Simulation summary

| compound | system | theory | remark | adsorption energy for molecular (undissociated) adsorption, negative if favorable [eV] |
|---|---|---|---|---|
| (110)-oriented W with a (2×1) superstructure of O in threefold hollows (one O per two surface W atoms) | MoCl5 adsorbed on a full inhibitor layer of aniline (bound by aniline → C6H6N* + ½ H2; 3.5 per nm²), surface cell area 1.70 nm² | rev-vdW-DF2//r²SCAN+rVV10 | not checked against measurements; the adsorbed precursor is ionized, so this holds only at about one per cell | -0.79 |
| amorphous SiO2 with 4.1×10¹⁴ OH/cm² | bis(hexafluoroacetylacetonato)copper adsorbed on a full inhibitor layer of (dimethylamino)trimethylsilane (bound by SiMe3(NMe2) + H* → SiC3H9* + C2H7N; 2.8 per nm²), surface cell area 1.45 nm² | HSE06-D3(BJ)//r²SCAN+rVV10 | not checked against measurements; crowded by its periodic images; one patch of a glass that a learned potential made; the slab has a lower form | -0.75 |
| amorphous HfO2 with 6.7 OH per nm² | tetraisopropoxohafnium adsorbed on a full inhibitor layer of acetic acid (bound by AcOH + OH* → C2H3O2* + H2O; 6.7 per nm²), 1.19 nm² cell | optB88-vdW//r²SCAN+rVV10 | not checked against measurements; crowded by its periodic images; one patch of a glass that a learned potential made | -1.44 |
| Ru(0001) (clean surface) | tricarbonyl(trimethylenemethane)ruthenium adsorbed on a full inhibitor layer of p-toluidine (bound by toluidine → C7H8N* + ½ H2; 1.9 per nm²), less one molecule per cell,, surface cell area 1.57 nm² | rev-vdW-DF2//r²SCAN+rVV10 | not checked against measurements | -3.39 |
| bare (100) face of TiN | MoO2Cl2 adsorbed on a full inhibitor layer of 1,3-diisopropylimidazol-2-ylidene (bound by IiPr → C9H15N2* + ½ H2; 1.7 per nm²), less one molecule per cell,, surface cell area 1.78 nm² | rev-vdW-DF2//r²SCAN+rVV10 | not checked against measurements; its electronic state is in doubt | -4.39 |
| Cu(111) (clean surface) | bis(ethylcyclopentadienyl)ruthenium adsorbed on a full inhibitor layer of p-toluidine (bound by toluidine → C7H8N* + ½ H2; 4.0 per nm²), surface cell area 1.48 nm² | r²SCAN+rVV10 | not checked against measurements | -0.63 |
| amorphous Al2O3 with 7.2 OH per nm² | tetrakis(dimethylamido)molybdenum adsorbed on a full inhibitor layer of acetic acid (bound by AcOH + OH* → C2H3O2* + H2O; 5.4 per nm²), 1.11 nm² cell | r²SCAN+rVV10 | not checked against measurements; one patch of a glass that a learned potential made; the reference layer relaxed to a lower form; the slab has a lower form | -0.61 |
| a-Si3N4 with 4.3 NH2/nm² and 4.3 NH/nm² | HfCl4 adsorbed on a full inhibitor layer of octylphosphonic acid (bound by OctPO3H2 + NH2* → PC8H18O3* + NH3; 4.3 per nm²), less one molecule per cell,, surface cell area 1.16 nm² | HSE06-D3(BJ)//r²SCAN+rVV10 | not checked against measurements; one patch of a glass that a learned potential made; the reference layer relaxed to a lower form; the slab has a lower form | -0.42 |